- disilicon dinitride oxide in Cmc21, #36, (P(Si)–C(N)) defect complex, charge +1, spin 1/2, about C1 symmetry, nucleus: P with 1 O at 1.56 Å, 2 N at 1.63 to 1.65 Å and 1 C at 1.73 Å, part of the defect, 1.73 Å from the atom with the most spin: DFT-HSE06 (remark: the isotropic part lacks core polarization) weakest principal phosphorus-31 hyperfine coupling -74.5 MHz, ³¹P principal hyperfine coupling constant (intermediate in magnitude) -82.4 MHz, largest-magnitude eigenvalue of A(³¹P) -90.2 MHz
- gallium(III) phosphide, (H(i)–Mg(Ga)) defect complex, charge -1, spin 1/2, about Cs symmetry, nucleus: P with 4 Ga at 2.35 to 2.37 Å, 2.37 Å from the atom with the most spin: DFT-HSE06 (remark: this charge is never the stable one; the isotropic part lacks core polarization) weakest principal phosphorus-31 hyperfine coupling 160 MHz, ³¹P principal hyperfine coupling constant (intermediate in magnitude) 164 MHz, largest-magnitude eigenvalue of A(³¹P) 210 MHz